Within r²SCAN, the (10-11) K2Cs surface (P6_3/mmc, No. 194) (half a plane of K termination above 2 K) is found to have a tensile surface stress averaged over directions of 0.1 N/m.
the (010) low-temperature Ru2Ge3 surface (2 Ge termination above 2 Ru) was studied in r²SCAN, where its tensile surface stress averaged over directions equals -1.4 N/m.
Within r²SCAN, the (010) Al23Ni6Y4 surface (C2/m, No. 12) (Al23Ni6Y4 termination above Al23Ni6Y4) is found to have a tensile surface stress averaged over directions of 2.1 N/m.
the (102) CuZrSi2 surface (P4/nmm, No. 129) (CuSi termination above Zr) was studied in r²SCAN, where its tensile surface stress averaged over directions equals 0.2 N/m.
the (101) SnNi2Pr2 surface (Immm, No. 71) (half a plane of Sn termination above Pr) was studied in r²SCAN, where its tensile surface stress averaged over directions equals 1.5 N/m.
the (110) AsTe surface (Fm-3m, No. 225) (half a plane of AsTe termination above AsTe) was studied in r²SCAN+rVV10, where its tensile surface stress averaged over directions equals 0.5 N/m.
The (0001) surface of Bi2Si3O9 (P63/m) (ending in Bi over 3 O) was studied in r²SCAN, where its tensile surface stress averaged over directions equals -0.8 N/m.
The (001) surface of Ba2SrO3 (Immm) (ending in half a plane of SrO over O) was studied in r²SCAN, where its tensile surface stress averaged over directions equals 0.4 N/m.
The (01-15) surface of Fe2Co2Ge (R-3m) (ending in Fe2Co2Ge over Fe2Co2Ge) was studied in r²SCAN, where its tensile surface stress averaged over directions equals 2.3 N/m.
Within r²SCAN+rVV10, the (0001) A7 P surface (P termination above P) is found to have a tensile surface stress averaged over directions of 2.3 N/m.
the (001) Tl2CS3 surface (C2/c, No. 15) (S termination above Tl) was studied in r²SCAN+rVV10, where its tensile surface stress averaged over directions equals 0.4 N/m.
Within r²SCAN+rVV10, the (100) Bi2AgF12 surface (P-1, No. 2) (F termination above 2 F) is found to have a tensile surface stress averaged over directions of 0.2 N/m.
the (110) Co surface (Fm-3m, No. 225) (half a plane of Co termination above Co) was studied in r²SCAN, where its tensile surface stress averaged over directions equals 2.2 N/m.
Within r²SCAN, the (101) surface of EuPd2P2 (I4/mmm) (ending in half a plane of Eu over Pd) is found to have a tensile surface stress averaged over directions of 1.0 N/m.
Within r²SCAN, the (010) ZnPdIr2Mg2Y3 surface (Amm2, No. 38) (Y termination above Ir) is found to have a tensile surface stress averaged over directions of 0.5 N/m.
the (112) Sr5Ge3 surface (I4/mcm, No. 140) (half a plane of Sr termination above Sr) was studied in r²SCAN, where its tensile surface stress averaged over directions equals 0.8 N/m.
Within r²SCAN, the (001) Al4CoLa surface (Pmma, No. 51) (La termination above 2 Al) is found to have a tensile surface stress averaged over directions of 1.1 N/m.
Within r²SCAN+rVV10, the (010) beta-K2SO4-type ZnRb2Br4 surface (Br termination above Rb2ZnBr2) is found to have a tensile surface stress averaged over directions of -0.1 N/m.
the (110) TiSrO3 surface (P4mm, No. 99) (half a plane of O termination above SrTiO) was studied in r²SCAN, where its tensile surface stress averaged over directions equals 0.1 N/m.
the (0001) Ni7Ca3B2 surface (R-3m, No. 166) (half a plane of Ni termination above Ca) was studied in r²SCAN, where its tensile surface stress averaged over directions equals 2.0 N/m.
the (10-1) Sb2AsSe2 surface (C2/m, No. 12) (Sb termination above Se and As) was studied in r²SCAN+rVV10, where its tensile surface stress averaged over directions equals 0.0 N/m.
the (001) ordered Mg0.25Hg0.25Zn0.5S surface (I-42m, No. 121) (half a plane of Zn termination above 2 S) was studied in r²SCAN, where its tensile surface stress averaged over directions equals -0.4 N/m.
Within r²SCAN+rVV10, the (100) AlLa2Sb4 surface (P-4m2, No. 115) (half a plane of LaSb2 termination above LaAlSb2) is found to have a tensile surface stress averaged over directions of 1.1 N/m.
Within r²SCAN, the (0001) NiGdP surface (P6_3/mmc, No. 194) (half a plane of Gd termination above NiP, pattern: 1 of 2 that end so) is found to have a tensile surface stress averaged over directions of 0.2 N/m.
Within r²SCAN, the (10-10) Ti6O2N surface (P-31m, No. 162) (Ti2O termination above Ti2N) is found to have a tensile surface stress averaged over directions of 0.5 N/m.
The (110) surface of Ca4InO5 (I4/m) (ending in half a plane of InO over CaO) was studied in r²SCAN, where its tensile surface stress averaged over directions equals 1.5 N/m.
Within r²SCAN, the (001) surface of TiRhSi (Pnma) (ending in Rh over Si) is found to have a tensile surface stress averaged over directions of 3.0 N/m.
Within r²SCAN, the (101) Ga2Ir2La surface (I4/mmm, No. 139) (half a plane of La termination above Ir) is found to have a tensile surface stress averaged over directions of 0.1 N/m.
the (110) Ga2Co3Mn surface (Cmmm, No. 65) (half a plane of Co termination above Ga, Co and Mn) was studied in r²SCAN, where its tensile surface stress averaged over directions equals 1.4 N/m.
Within r²SCAN, the (110) surface of PtHg2 (P4/mmm) (ending in half a plane of Hg over Pt) is found to have a tensile surface stress averaged over directions of -0.4 N/m.
Within r²SCAN, the (0001) hexagonal close-packed Zn surface (Zn termination above Zn) is found to have a tensile surface stress averaged over directions of 0.3 N/m.
the (101) CH3NH3AsO2·H2O surface (P2_1, No. 4) (2 H termination above O) was studied in r²SCAN+rVV10, where its tensile surface stress averaged over directions equals 0.1 N/m.